Computed values

| formula | symmetry | functional | result |
|---|---|---|---|
| hexagonal Sc3Mg3PtSi2 | No. 189 | DFT (r2SCAN) | resistivity times mean free path along worst axis 61.1 ×10⁻¹⁶ Ω m² |
| Ta4AlGeC2 | P-6m2 | DFT (r2SCAN) | resistivity times mean free path along worst axis 63.3 ×10⁻¹⁶ Ω m² |
| tetragonal Sc12AgAl3 | No. 123 | DFT (r2SCAN) | resistivity times mean free path along worst axis 35.2 ×10⁻¹⁶ Ω m²; spin polarisation of current 5 % |
| rhombohedral LaTi4S8 | No. 166 | DFT (r2SCAN) | resistivity times mean free path along worst axis 235 ×10⁻¹⁶ Ω m²; spin polarisation of current 0.0 % |